A15 Mo3Si, (310) surface
functional: r2SCAN+rVV10
work function: 4.44 eV

Sr2YNbO6 [No. 14]
functional: DFT-HSE06
energy of formation: -3.21 eV/atom

FeTi2O5 [No. 15], ion: Cu, by: interstitial, directions: 1
functional: a learned potential (on structures that it relaxed and DFT didn't)
migration barrier for interstitial Cu along the easiest path, by a learned potential: 0.669 eV

cubic Ca2Sn [Fm-3m]
functional: DFT-r2SCAN
energy of formation: -0.76 eV/atom

Ga3AsTe2Se [No. 8], point defect V_Se (q = 0), Se-rich
functional: r2SCAN+rVV10
defect formation energy: 1.77 eV

NbV3O8 [Cm]
functional: r2SCAN+U
volume: 12.2 Å³/atom

Ta2Cr [No. 139]
functional: DFT (LDA)
net moment: 0.00 μB/atom

VBe8Sn3Si4P16 [No. 82]
functional: DFT-r2SCAN
energy of formation: -0.34 eV/atom

Zr12Ta12C18F [C2/m], no spin
functional: DFT-r2SCAN
energy of formation: -0.90 eV/atom

Ba2CdTe3 [Pnma]
functional: r2SCAN+rVV10
shear modulus: 17 GPa
Young's modulus: 45 GPa

Ba3InN [C2/m]
functional: DFT-r2SCAN
shear modulus: 7 GPa
Young's modulus: 19 GPa

Y5BiTe5 [No. 12]
functional: r2SCAN+rVV10, Reuss's bound at 300 K
Reuss bulk modulus at 300 K by r2SCAN: 50.2 GPa